crystal; space group; theory; result
Ge4LuN7Sr; P6_3mc; r2SCAN shifted to the HSE06 gap; "onset of direct absorption at 1 per μm 3.41 eV; calculated onset above band gap 0.45 eV; onset of direct absorption at 10 per μm 4.94 eV; direct absorption at 589 nm 0.00 per μm; efficiency of an ideal solar cell 0.5 μm thick by direct absorption 1.5 %"
AgCuLi2S2; Ibam; DFT-r2SCAN; "nearest neighbours (Cu–S) 2.17 Å; nearest neighbours (Li–S) 2.42 Å; nearest neighbours (Ag–S) 2.66 Å"
HfV(PO4)3; R3c; DFT-r2SCAN; "electron density of states mass 11 m_e; effective density of conduction states at 300 K 8.7e+20 per cm³; distance to the next conduction band 0.00 eV; hole mass 6.0 m_e; hole density of states mass 14 m_e; effective density of valence states at 300 K 1.3e+21 per cm³"
I3NRh2Sr6; C2/m; r2SCAN+rVV10; calculated least direct gap with spin-orbit coupling 0.80 eV
AuLaNi4; P-6m2; DFT-r2SCAN; bulk modulus 140 GPa
Ba3CdRuO6; R-3c; DFT-r2SCAN; "mean Bader basin volume (Ba) 23.0 Å³; mean Bader basin volume (Cd) 16.5 Å³; mean Bader basin volume (Ru) 10.6 Å³; mean Bader basin volume (O) 13.5 Å³"
Ba4IrO10Ti2; Cmce; DFT-r2SCAN; "electron density of states mass 11 m_e; effective density of conduction states at 300 K 8.7e+20 per cm³; distance to the next conduction band of its spin 0.00 eV; hole mass 50 m_e; hole density of states mass 12 m_e; effective density of valence states at 300 K 1.1e+21 per cm³"
As2LiRbSi; C2/m; r2SCAN+rVV10; "quadrupole coupling size (Li) 0.079 MHz; highest NQR line (Li) 0.040 MHz; field gradient Vzz (Si) -0.44 ×10²¹ V/m²; field gradient's asymmetry (Si) 0.12"
AgPbPr; P6_3mc; DFT-r2SCAN; resistivity times mean free path along worst axis 158 ×10⁻¹⁶ Ω m²
AuMg2Pt; P4/mmm; DFT-r2SCAN; "width of hyperbolic range 0.00 eV; mean interband ε2 from 800 to 2500 nm 40"
K5O2TeZn; P4/mmm; r2SCAN+rVV10; net moment 0.09 μB per atom
HOV; F-43m; r2SCAN shifted to the HSE06 gap; "onset of direct absorption at 10 per μm 3.83 eV; direct absorption at 589 nm 0.00 per μm; efficiency of an ideal solar cell 0.5 μm thick by direct absorption 0.2 %"
NdO8Rb3V2; P-3m1; r2SCAN shifted to the HSE06 gap; "refractive index at 589 nm (across c) 1.84; refractive index at 589 nm (along c) 1.89"
AgAu2SiTe4; I-42m; r2SCAN+rVV10; "band centre from the Fermi level (filled shells, Te 5s) -11.66 eV; electrons per atom (filled shells, Te 5p) 4.4; band centre from the Fermi level (filled shells, Te 5p) -3.20 eV"
GeRu2Zn2; P4/mbm; DFT-r2SCAN; "nearest neighbours (Ru–Ge) 2.38 Å; nearest neighbours (Ru–Zn) 2.61 Å"
CuNb2Ni9; P4/mmm; DFT-r2SCAN; volume 11.6 Å³ per atom